DFT results

Within rev-vdW-DF2, AlMoGeN in P-6m2, No. 187 (at 1.5 GPa) is found to have a density of states within about 0.2 eV of the Fermi energy of 0.514 states/eV per atom. Within GGA-PBE, Ta2AsP in Imm2, No. 44 ([010], [100] shear strain component = +3%) is found to have a mean nearest-neighbour (NN) spacing of 2.542 Å, a minimum first-shell distance around P of 2.529 Å and a maximum distance from P to its first-shell neighbors of 2.601 Å. Within r2SCAN+D3(BJ), W3ReSe2Te6 in Pm, No. 6 is found to have a mean bond length between the Re site and its 8 nearest neighbours of 2.728 Å. Within GGA-PBE, In4Al3GaO12 in R3 is found to have a unit-cell edge length a of 5.228 Å, a cell length c of 27.32 Å, a density of 6.177 g/cm3 and a mean nearest-neighbour (NN) spacing of 1.963 Å.